Calculated properties

## KLaCo4P4 (P4/mmm)
DFT (PBEsol) results
energy of formation: -0.84 eV per atom

## tetragonal potassium barium cobalt oxide (KBa2CoO5) (I4/mcm)
r2SCAN+U results
energy of formation: -1.93 eV per atom

## Li2AuBi (Cmcm)
DFT (PBE) results
energy of formation: -0.43 eV per atom

## La3MgBi5 (P63/mcm)
r2SCAN+rVV10 results
energy of formation: -0.90 eV per atom